Calculated properties

r2SCAN on HSE06 geometries gives the B_N–Va_N complex in hexagonal boron nitride (at the measured lattice, charge 0, spin 1/2, about Cs symmetry, nucleus: N with 3 B at 1.44 to 1.45 Å, 3.59 Å from the atom with the most spin, mean of 2 alike) (remark: in a test radical the isotropic part was over 25% off the all-electron value) an a_iso(¹⁴N) of 3.02 MHz and a nitrogen-14 anisotropic hyperfine parameter (A∥ − a)/2 of 0.89 MHz.
PBEsol on HSE06 geometries predicts that the Sc_Al–Va_Al complex in wurtzite aluminum nitride (charge -2, spin 1/2, about C1 symmetry, nucleus: N with 4 Al at 1.88 to 1.90 Å, 2.89 Å from the atom with the most spin) has an a_iso(¹⁴N) of 2.66 MHz, a nitrogen-14 anisotropic hyperfine parameter (A∥ − a)/2 of 1.90 MHz, a ¹⁴N nuclear quadrupole coupling constant of 0.03 MHz and a ∫(ρ↑ − ρ↓) dV over the atom's Voronoi cell of 0.035 electrons.
DD-PBE0 on HSE06 geometries gives Sc on Ga's site next to a vacancy of N in wurtzite GaN in P63mc (charge -1, spin 1, about Cs symmetry, nucleus: N with 4 Ga at 1.92 to 2.00 Å, 3.64 Å from the atom with the most spin, mean of 4 alike) (remark: the ground state is unsure) an a_iso(¹⁴N) of 16.6 MHz, a nitrogen-14 anisotropic hyperfine parameter (A∥ − a)/2 of 1.58 MHz, a ¹⁴N nuclear quadrupole coupling constant of -0.18 MHz and a ∫(ρ↑ − ρ↓) dV over the atom's Voronoi cell of 0.073 electrons.
DD-PBE0 on HSE06 geometries predicts that the C_Si–Mg_Si complex in β-silicon nitride (charge -1, spin 1/2, about C1 symmetry, nucleus: N with 2 Si at 1.70 Å, with the most spin) has an a_iso(¹⁴N) of 27.9 MHz, a nitrogen-14 anisotropic hyperfine parameter (A∥ − a)/2 of 32.0 MHz, a ¹⁴N nuclear quadrupole coupling constant of 4.23 MHz and a ∫(ρ↑ − ρ↓) dV over the atom's Voronoi cell of 0.653 electrons.